We ran r2SCAN+rVV10 on rutile TiO2 ((101) film at +2% biaxial strain, space group P1, the ideal rutile cell's axes) (remark: this method missed its lab check; its symmetry isn't settled; r2SCAN+rVV10 missed a lab check of how strain shifts anatase's soft mode; undoped rutile TiO2 comes out much too soft) and found that its ω_soft (E ∥ a) is 91 cm-1, its soft phonon frequency for polarization along b is 81 cm-1, its c-axis soft-mode frequency is 91 cm-1, its proportion of the ionic dielectric response along a arising from the soft phonon is 0.44, its ratio of the soft-mode dielectric strength to the ionic permittivity along b is 0.16 and its Δε_soft/ε_ion along c is 0.50.
When the 4-formula-unit SrTiO3 perovskite supercell with 3 Ba substituted for Sr (lowest arrangement found, (001) film clamped to the lattice of SrMoO3, space group Pm, pseudocubic axes a ≤ b) is calculated with r2SCAN+rVV10 (remark: this method missed its lab check; for one orientation of the dopants; the cell is polar, so this may be a frozen ferroelectric's response; r2SCAN+rVV10 missed a lab check of how strain shifts anatase's soft mode; omits the quantum motion that keeps real SrTiO3 non-polar), the ω_soft (E ∥ a) is 132 cm-1, the soft phonon frequency for polarization along b is 132 cm-1, the c-axis soft-mode frequency is 168 cm-1, the proportion of the ionic dielectric response along a arising from the soft phonon is 0.12, the ratio of the soft-mode dielectric strength to the ionic permittivity along b is 0.12 and the Δε_soft/ε_ion along c is 0.29.
When rock-salt MgO with 2 Be for Mg in 16 formula units (one quasi-random cell, (001) film at -1% biaxial strain, space group P1, pseudocubic axes a ≤ b) is calculated with PBEsol (remark: the same calculation in r2SCAN+rVV10 missed its lab check; r2SCAN+rVV10 missed a lab check of how strain shifts anatase's soft mode), the ω_soft (E ∥ a) is 453 cm-1, the soft phonon frequency for polarization along b is 388 cm-1, the c-axis soft-mode frequency is 388 cm-1, the proportion of the ionic dielectric response along a arising from the soft phonon is 0.12, the ratio of the soft-mode dielectric strength to the ionic permittivity along b is 0.10 and the Δε_soft/ε_ion along c is 0.09.
We ran LDA on a rutile cell of 8 TiO2 formula units with substitution of 1 Al for Ti and 1 F for O (lowest in energy of the arrangements tried, relaxed to σij = 0, Cm space group, indexed on the ideal rutile cell with a ≤ b) (remark: the same calculation in r2SCAN+rVV10 missed its lab check; undoped rutile TiO2 comes out much too soft) and found that its ω_soft (E ∥ a) is 67 cm-1, its soft phonon frequency for polarization along b is 67 cm-1, its c-axis soft-mode frequency is 122 cm-1, its proportion of the ionic dielectric response along a arising from the soft phonon is 0.18, its ratio of the soft-mode dielectric strength to the ionic permittivity along b is 0.18 and its Δε_soft/ε_ion along c is 0.62.
We ran r2SCAN+rVV10 on Sr2TiO4 in the Ruddlesden-Popper structure ((001) film coherently strained by 0% in plane, I4/mmm, undistorted RP cell frame with a ≤ b) (remark: this method missed its lab check; r2SCAN+rVV10 missed a lab check of how strain shifts anatase's soft mode) and found that its ω_soft (E ∥ a) is 145 cm-1, its soft phonon frequency for polarization along b is 145 cm-1, its c-axis soft-mode frequency is 221 cm-1, its proportion of the ionic dielectric response along a arising from the soft phonon is 0.76, its ratio of the soft-mode dielectric strength to the ionic permittivity along b is 0.76 and its Δε_soft/ε_ion along c is 0.30.
When SrTiO3 (perovskite, 4 f.u. cell, 1 La in place of Sr, 1 Al in place of Ti) (lowest arrangement found, (110) film at -2% biaxial strain, space group Pm, pseudocubic axes a ≤ b) is calculated with r2SCAN+rVV10 (remark: this method missed its lab check; for one orientation of the dopants; the cell is polar, so this may be a frozen ferroelectric's response; its symmetry isn't settled; r2SCAN+rVV10 missed a lab check of how strain shifts anatase's soft mode; omits the quantum motion that keeps real SrTiO3 non-polar), the ω_soft (E ∥ a) is 146 cm-1, the soft phonon frequency for polarization along b is 146 cm-1, the c-axis soft-mode frequency is 179 cm-1, the proportion of the ionic dielectric response along a arising from the soft phonon is 0.25, the ratio of the soft-mode dielectric strength to the ionic permittivity along b is 0.25 and the Δε_soft/ε_ion along c is 0.30.
We ran LDA on perovskite-structured CaZrO3 (orthorhombic Pnma, fully relaxed, pseudocubic setting with a ≤ b ≤ c) (remark: the same calculation in r2SCAN+rVV10 missed its lab check) and found that its ω_soft (E ∥ a) is 89 cm-1, its soft phonon frequency for polarization along b is 180 cm-1, its c-axis soft-mode frequency is 180 cm-1, its proportion of the ionic dielectric response along a arising from the soft phonon is 0.61, its ratio of the soft-mode dielectric strength to the ionic permittivity along b is 0.17 and its Δε_soft/ε_ion along c is 0.17.
When Ruddlesden-Popper Sr2TiO4 with 2 K_Sr + 2 Ta_Ti in a supercell of 4 formula units (lowest arrangement found, stress-free, space group Cm, the ideal Ruddlesden-Popper cell's axes a ≤ b) is calculated with PBEsol (remark: the same calculation in r2SCAN+rVV10 missed its lab check; functionals disagree on whether it's polar; the cell is polar, so this may be a frozen ferroelectric's response; its symmetry isn't settled), the ω_soft (E ∥ a) is 33 cm-1, the soft phonon frequency for polarization along b is 33 cm-1, the c-axis soft-mode frequency is 113 cm-1, the proportion of the ionic dielectric response along a arising from the soft phonon is 0.63, the ratio of the soft-mode dielectric strength to the ionic permittivity along b is 0.63 and the Δε_soft/ε_ion along c is 0.21.
When the 4-formula-unit SrTiO3 perovskite supercell with 1 Zr substituted for Ti (epitaxial (111) film, misfit strain -2%, P1 symmetry, a ≤ b ≤ c in pseudocubic notation) is calculated with PBEsol (remark: the same calculation in r2SCAN+rVV10 missed its lab check; for one orientation of the dopants; the cell is polar, so this may be a frozen ferroelectric's response; r2SCAN+rVV10 missed a lab check of how strain shifts anatase's soft mode; omits the quantum motion that keeps real SrTiO3 non-polar), the ω_soft (E ∥ a) is 53 cm-1, the soft phonon frequency for polarization along b is 53 cm-1, the c-axis soft-mode frequency is 214 cm-1, the proportion of the ionic dielectric response along a arising from the soft phonon is 0.17, the ratio of the soft-mode dielectric strength to the ionic permittivity along b is 0.87 and the Δε_soft/ε_ion along c is 0.22.
We ran PBEsol on a rutile-type TiO2–HfO2 superlattice with (110) interfaces (alternating layers 1 and 1 cation planes thick, no external stress, space group Pm, ideal rutile setting with a ≤ b) (remark: the same calculation in r2SCAN+rVV10 missed its lab check; the cell is polar, so this may be a frozen ferroelectric's response; undoped rutile TiO2 comes out much too soft) and found that its ω_soft (E ∥ a) is 181 cm-1, its soft phonon frequency for polarization along b is 181 cm-1, its c-axis soft-mode frequency is 61 cm-1, its proportion of the ionic dielectric response along a arising from the soft phonon is 0.49, its ratio of the soft-mode dielectric strength to the ionic permittivity along b is 0.49 and its Δε_soft/ε_ion along c is 0.54.
We ran r2SCAN+rVV10 on La-doped rutile TiO2 with 2 La replacing Ti and 1 O vacancy per 8 formula units (minimum-energy arrangement among those tried, (001) film, biaxial in-plane strain = +2%, P1, ideal rutile coordinate system with a ≤ b) (remark: this method missed its lab check; the rutile cell is partly reconstructed; r2SCAN+rVV10 missed a lab check of how strain shifts anatase's soft mode; undoped rutile TiO2 comes out much too soft) and found that its ω_soft (E ∥ a) is 206 cm-1, its soft phonon frequency for polarization along b is 148 cm-1, its c-axis soft-mode frequency is 131 cm-1, its proportion of the ionic dielectric response along a arising from the soft phonon is 0.11, its ratio of the soft-mode dielectric strength to the ionic permittivity along b is 0.11 and its Δε_soft/ε_ion along c is 0.11.
When SrTiO3 perovskite with 1 W on Ti sites and 1 strontium vacancy per 8 f.u. (lowest arrangement found, stress-free, space group R3, pseudocubic axes a ≤ b ≤ c) is calculated with LDA (remark: the same calculation in r2SCAN+rVV10 missed its lab check; the cell is polar, so this may be a frozen ferroelectric's response; omits the quantum motion that keeps real SrTiO3 non-polar), the ω_soft (E ∥ a) is 132 cm-1, the soft phonon frequency for polarization along b is 132 cm-1, the c-axis soft-mode frequency is 132 cm-1, the proportion of the ionic dielectric response along a arising from the soft phonon is 0.14, the ratio of the soft-mode dielectric strength to the ionic permittivity along b is 0.14 and the Δε_soft/ε_ion along c is 0.14.
We ran PBEsol on rock-salt MgO with 4 Be for Mg in 16 formula units (one quasi-random cell, (111) film at +1% biaxial strain, space group P1, pseudocubic axes a ≤ b ≤ c) (remark: the same calculation in r2SCAN+rVV10 missed its lab check; for one orientation of the dopants; r2SCAN+rVV10 missed a lab check of how strain shifts anatase's soft mode) and found that its ω_soft (E ∥ a) is 377 cm-1, its soft phonon frequency for polarization along b is 378 cm-1, its c-axis soft-mode frequency is 413 cm-1, its proportion of the ionic dielectric response along a arising from the soft phonon is 0.12, its ratio of the soft-mode dielectric strength to the ionic permittivity along b is 0.08 and its Δε_soft/ε_ion along c is 0.12.
We ran LDA on an anatase cell of 8 TiO2 units with 2 of its titanium atoms replaced by germanium (one quasirandom arrangement, vanishing stress tensor, sp. gr. C2/m, ideal anatase crystal axes labeled so that a ≤ b) (remark: the same calculation in r2SCAN+rVV10 missed its lab check) and found that its ω_soft (E ∥ a) is 204 cm-1, its soft phonon frequency for polarization along b is 205 cm-1, its c-axis soft-mode frequency is 322 cm-1, its proportion of the ionic dielectric response along a arising from the soft phonon is 0.16, its ratio of the soft-mode dielectric strength to the ionic permittivity along b is 0.11 and its Δε_soft/ε_ion along c is 0.11.
When rutile TiO2 with 1 Lu for Ti and 1 Ta for Ti in 8 formula units (lowest arrangement found, stress-free, space group Cm, the ideal rutile cell's axes a ≤ b) is calculated with PBEsol (remark: the same calculation in r2SCAN+rVV10 missed its lab check; the cell is polar, so this may be a frozen ferroelectric's response; its symmetry isn't settled; undoped rutile TiO2 comes out much too soft), the ω_soft (E ∥ a) is 13 cm-1, the soft phonon frequency for polarization along b is 13 cm-1, the c-axis soft-mode frequency is 82 cm-1, the proportion of the ionic dielectric response along a arising from the soft phonon is 0.89, the ratio of the soft-mode dielectric strength to the ionic permittivity along b is 0.89 and the Δε_soft/ε_ion along c is 0.46.
We ran LDA on perovskite-structured LaAlO3 ((110) film at -2% biaxial strain, space group Imma, pseudocubic axes a ≤ b) (remark: the same calculation in r2SCAN+rVV10 missed its lab check; r2SCAN+rVV10 missed a lab check of how strain shifts anatase's soft mode) and found that its ω_soft (E ∥ a) is 198 cm-1, its soft phonon frequency for polarization along b is 198 cm-1, its c-axis soft-mode frequency is 200 cm-1, its proportion of the ionic dielectric response along a arising from the soft phonon is 0.37, its ratio of the soft-mode dielectric strength to the ionic permittivity along b is 0.37 and its Δε_soft/ε_ion along c is 0.75.